formula  space group  lab value  theory  cohesive energy by diffusion Monte Carlo [eV per atom]
triclinic Ca10Al6Si13N30  P1, No. 1  -  diffusion Monte Carlo on cohesion (with LDA's fixed nodes)  5.58
stishovite (silicon dioxide)  P42/mnm, No. 136  cohesive energy 1809.7 kJ/mol, or 6.252 eV per atom (stishovite, 298 K, enthalpy of atomisation from thermochemical data)  diffusion Monte Carlo on cohesion (with LDA's fixed nodes)  6.33
LiB2C5N  Imm2  -  diffusion Monte Carlo on cohesion (with LDA's fixed nodes)  6.68
Mg3ZrB6O14  Cm  -  diffusion Monte Carlo on cohesion (with LDA's fixed nodes)  6.48
monoclinic CaCl2F8  C2/m, No. 12  -  diffusion Monte Carlo on cohesion (with LDA's fixed nodes)  2.32
rhombohedral RbSbO3  R-3, No. 148  -  diffusion Monte Carlo on cohesion (with LDA's fixed nodes)  4.22
Ca5Al6O14  Cmc21  -  diffusion Monte Carlo on cohesion (with LDA's fixed nodes)  6.14
orpiment (As2S3)  P21/c  As2S3 (phase not stated): cohesive energy 3.32 eV per atom (heats of formation)  diffusion Monte Carlo on cohesion (with LDA's fixed nodes)  3.08
rhombohedral YSc(BO3)2  R-3, No. 148  -  diffusion Monte Carlo on cohesion (with LDA's fixed nodes)  7.10
SrAl2O4  P63  -  diffusion Monte Carlo on cohesion (with LDA's fixed nodes)  6.19
tetragonal PBrCl4  P4/nmm, No. 129  -  diffusion Monte Carlo on cohesion (with LDA's fixed nodes)  2.35
tetragonal B2AsP  I-42d, No. 122  -  diffusion Monte Carlo on cohesion (with LDA's fixed nodes)  4.92
trigonal tantalum dioxyfluoride  P3121, No. 152  -  diffusion Monte Carlo on cohesion (with LDA's fixed nodes)  6.79
rock-salt NaCl  Fm-3m  cohesive energy 3.19 eV per atom  diffusion Monte Carlo on cohesion (with LDA's fixed nodes)  3.33
hexagonal KSrBe2(BO3)2F  P63/m, No. 176  -  diffusion Monte Carlo on cohesion (with LDA's fixed nodes)  5.95
K2SiO3  Cmcm  -  diffusion Monte Carlo on cohesion (with LDA's fixed nodes)  4.99
SiOS  I212121  -  diffusion Monte Carlo on cohesion (with LDA's fixed nodes)  5.26
BaC3P3O9NH10  P-1  -  diffusion Monte Carlo on cohesion (with LDA's fixed nodes)  4.59
orthorhombic NaLi2B3C3  Pnma, No. 62  -  diffusion Monte Carlo on cohesion (with LDA's fixed nodes)  5.32
orthorhombic YMgPTe  Pnma, No. 62  -  diffusion Monte Carlo on cohesion (with LDA's fixed nodes)  4.34
monoclinic B4O5S  C2, No. 5  -  diffusion Monte Carlo on cohesion (with LDA's fixed nodes)  6.32
orthorhombic sodium metasilicate  Cmc21, No. 36  -  diffusion Monte Carlo on cohesion (with LDA's fixed nodes)  5.18
chalcopyrite magnesium silicon nitride  I-42d, No. 122  -  diffusion Monte Carlo on cohesion (with LDA's fixed nodes)  5.30
ZrOS  P213  -  diffusion Monte Carlo on cohesion (with LDA's fixed nodes)  6.69